Simulation summary

* MoO3, P atom occupying an O lattice site (site 1 of 3) in a sheet, with 4.17% phosphorus: LDA (remark: doubtful) E_vac − E_VBM 7.44 eV
* CuPt-ordered GaAs0.5Sb0.5(11-20) surface [R3m], film 4.2 angstroms in thickness: optB88-vdW electron affinity (EA) 3.84 eV
* ordered Ga0.25Al0.75Sb [R3m], Zn atom occupying an Al lattice site (site 1 of 3), with 8.33% zinc: PBEsol cell length a 4.338 angstrom, unit-cell parameter c 42.72 angstrom, average distance from the impurity site to the 4 nearest atoms 2.608 angstrom, relative change in mean atomic volume -0.491 %
* VCoSi [Pnma], (100) surface, 6.0 Å film: PBE (remark: doubtful) mean density of states in a window of roughly ±0.2 eV centred on E_F 0.858 states/eV per atom